When V_Ga× (next to 4 Sb) in ordered In₀.₄Ga₀.₆As₀.₆Sb₀.₄ (I4̄m2) (pure-element reservoirs, 30-atom supercell) is calculated with PET-MAD-S 1.6 (machine-learned potential), the defect formation energy is 2.62 eV.
We ran BEEF-vdW on V_Ag× (site 2 of 2) in Ag₃Au₁₂Cr (P4/mmm) (pure-element reservoirs, 32-atom supercell) (remark: doubtful: it includes the strain energy of another functional's geometry) and found that its defect formation energy is 0.03 eV.
When V_Pt× (site 2 of 4) in Pt₄HfSe₉Te (P3m1) (pure-element reservoirs, 45-atom supercell) is calculated with MACE-MPA-0 (machine-learned potential) (remark: doubtful: it includes the strain energy of another functional's geometry), the defect formation energy is 2.06 eV.
When a neutral I vacancy (site 1 of 2) in Sr2TlInI6 (R3) (30-atom cell, from the pure elements) is calculated with LDA (remark: doubtful: it includes the strain energy of another functional's geometry), the defect formation energy is 4.27 eV.
When Geᵢ× in Ge₂Si₅ (I4̄m2) (Ge-rich limit, 70-atom supercell) is calculated with r2SCAN (remark: doubtful), the defect formation energy is 4.34 eV.
We ran MS1 on a neutral Rb vacancy in Rb2PdF3Br (Amm2) (28-atom cell, from the pure elements) (remark: doubtful: it includes the strain energy of another functional's geometry) and found that its defect formation energy is 4.36 eV.
When a neutral Ba vacancy (site 2 of 2) in Ba8Sb5Te (I-4) (28-atom cell, from the pure elements) is calculated with SevenNet-0 (machine-learned potential), the defect formation energy is 2.38 eV.
We ran LDA on Ni_Ru× in Al₄NiPt₂Ru (I4/mmm) (pure-element reservoirs, 32-atom supercell) (remark: doubtful: it includes the strain energy of another functional's geometry) and found that its defect formation energy is 0.56 eV.
We ran PBEsol on a neutral Ba vacancy (3-fold site) in Ba2HgAsSb (P-1) (30-atom cell, from the pure elements) and found that its defect formation energy is 4.36 eV.
We ran PET-MAD-S 1.6 (machine-learned potential) on Hᵢ× in SnPdBa (P2₁3) (pure-element reservoirs, 24-atom supercell) and found that its defect formation energy is -0.06 eV.
When V_Al× in Al₂Sc (Cmmm) (Al-rich limit, 72-atom supercell) is calculated with HSE06 (remark: doubtful: it includes the strain energy of another functional's geometry), the defect formation energy is 1.49 eV.
When a neutral H vacancy in SrHOI (P63mc) (32-atom cell, from the pure elements) is calculated with SevenNet-l3i5+D3(BJ) (machine-learned potential), the defect formation energy is 2.08 eV.
When Mg_Sr× in MgSr₃P (Pm3̄m) (pure-element reservoirs, 40-atom supercell) is calculated with r2SCAN, the defect formation energy is 1.30 eV.
When a neutral In vacancy (site 1 of 8) in In8P7Sb (R3m) (48-atom cell, from the pure elements) is calculated with AM05 (remark: doubtful: it includes the strain energy of another functional's geometry), the defect formation energy is 4.17 eV.
When V_Ni× (site 1 of 4) in Ni₉RhFe₂ (P4/mmm) (pure-element reservoirs, 48-atom supercell) is calculated with PET-OMat-S (machine-learned potential), the defect formation energy is 1.40 eV.
We ran PBEsol on a neutral Cu vacancy in TiRhCu2 (P4/mmm) (32-atom cell, from the pure elements) and found that its defect formation energy is 1.19 eV.